[DFT-PBEsol] perovskite CaNbO3, (012)-oriented surface (remark: perhaps lowered by a distortion): surface energy = 1.3 J m-2